Task: estimate the r²SCAN with HSE06 band edges result for a H interstitial (H_i) in BaGa4O7 (barium gallium oxide) [Pmn2_1, No. 31].
Answer: (−/+) CTL above the VBM 4.11 eV and (−/+) CTL below the CBM 0.47 eV

Q: What does DD-RSH-CAM give for a vacancy on the Se sublattice (V_Se) in 3R-MoSSe [R3m, No. 160]?
A: The (−/0) CTL above the VBM is 0.64 eV, the (−/0) CTL below the CBM is 0.70 eV, the (2−/−) CTL above the VBM is 1.08 eV and the (2−/−) CTL below the CBM is 0.26 eV.

Q: What does DD-RSH-CAM give for Mg on the Dy site (Mg_Dy) in DyPS4 [I4_1/acd, No. 142] (Wyckoff site 8a, x = 0, y = 0.25, z = 0.38) (remark: 4f levels left out)?
A: The (−/+) CTL above the VBM is 0.92 eV and the (−/+) CTL below the CBM is 2.79 eV.

Task: estimate the HSE06 result for a vacancy on the Te sublattice (V_Te) in Ag2Al2Se3Te [C2, No. 5].
Answer: (0/2+) CTL above the VBM 0.82 eV, (0/2+) CTL below the CBM 1.38 eV, (−/0) CTL above the VBM 1.55 eV, (−/0) CTL below the CBM 0.64 eV, (2−/−) CTL above the VBM 2.07 eV and (2−/−) CTL below the CBM 0.12 eV

Task: estimate the r²SCAN+rVV10 with HSE06 band edges result for Hg on the Se site (Hg_Se) in BaHgSe2 (barium mercury selenide) [Pmc2_1, No. 26] (Wyckoff site 2a, x = 0, y = 0.23, z = 0.62).
Answer: (0/2+) CTL above the VBM 1.10 eV, (0/2+) CTL below the CBM 0.47 eV, (2−/0) CTL above the VBM 1.43 eV and (2−/0) CTL below the CBM 0.13 eV

Q: What does PBE0 give for an oxygen divacancy (V_O–V_O) in alpha-quartz O2Si [P3_221, No. 154]?
A: The (−/0) CTL above the VBM is 7.73 eV.

Task: estimate the r²SCAN+rVV10 with HSE06 band edges result for a vacancy on the Cu sublattice (V_Cu) in Cu2HgSeSiTe3 [Cm, No. 8].
Answer: (−/0) CTL above the VBM 0.02 eV and (−/0) CTL below the CBM 0.68 eV

Q: What does HSE06 give for Br on S's site in Ca2P2S6 [P21/c] (site 4e at 0.38 0.01 0.76) (remark: further charges may be stable)?
A: The (−/+) CTL above the VBM is 2.24 eV and the (−/+) CTL below the CBM is 1.99 eV.

Q: What does r²SCAN+rVV10 with HSE06 band edges give for interstitial Se (Se_i) in ordered Cd0.5Zn0.5Se [Pmn2_1, No. 31]?
A: The (0/+) CTL above the VBM is 0.25 eV and the (0/+) CTL below the CBM is 1.60 eV.

Task: estimate the HSE06 result for interstitial Na in NaPrTe2 [Fd-3m] (remark: 4f levels left out).
Answer: (0/+) CTL above the VBM 1.60 eV and (0/+) CTL below the CBM 0.02 eV

Task: estimate the r2SCAN result for the vacancy-Hf pair (V_Al–Hf_Al) in theta-Al2O3.
Answer: (0/+) CTL above the VBM 0.19 eV, (−/0) CTL above the VBM 0.76 eV and (2−/−) CTL above the VBM 1.11 eV

Task: estimate the HSE06 result for Se vacancy in Ca5SeS4 [C2/m] (remark: further charges may be stable).
Answer: (+/2+) CTL above the VBM 1.62 eV, (+/2+) CTL below the CBM 1.61 eV, (0/+) CTL above the VBM 2.64 eV and (0/+) CTL below the CBM 0.60 eV

Q: What does r²SCAN with HSE06 band edges give for Se on the P site (Se_P) in YP5 (yttrium phosphide) [P2_1/m, No. 11] (crystallographic site 4f, (x, y, z) = (0.29, 0.53, 0.4)) (remark: further charges may be stable)?
A: The (0/+) CTL above the VBM is 0.67 eV and the (0/+) CTL below the CBM is 0.04 eV.

Task: estimate the r²SCAN with HSE06 band edges result for Al vacancy in ScAl3N4 [Cm] (site 2a at 0.24 0 0.9).
Answer: (2+/3+) CTL above the VBM 1.24 eV, (2+/3+) CTL below the CBM 3.79 eV, (−/0) CTL above the VBM 1.83 eV, (−/0) CTL below the CBM 3.20 eV, (2−/−) CTL above the VBM 2.28 eV and (2−/−) CTL below the CBM 2.75 eV

Task: estimate the r²SCAN with HSE06 band edges result for Ni on the Mg site (Ni_Mg) in BaC4Mg3O12 [R32, No. 155] (remark: further charges may be stable).
Answer: (−/0) CTL above the VBM 4.95 eV, (−/0) CTL below the CBM 1.86 eV, (2−/−) CTL above the VBM 5.69 eV, (2−/−) CTL below the CBM 1.12 eV, (4−/2−) CTL above the VBM 6.17 eV and (4−/2−) CTL below the CBM 0.65 eV

Q: What does r²SCAN with HSE06 band edges give for a vacancy on the O sublattice (V_O) in LiMo4Nd2O16Tl [C2/c, No. 15] (Wyckoff position 8f (0.23, 0.16, 0.87)) (remark: 4f levels left out)?
A: The (+/2+) CTL above the VBM is 1.91 eV, the (+/2+) CTL below the CBM is 1.90 eV, the (0/+) CTL above the VBM is 2.77 eV, the (0/+) CTL below the CBM is 1.04 eV, the (−/0) CTL above the VBM is 3.21 eV and the (−/0) CTL below the CBM is 0.61 eV.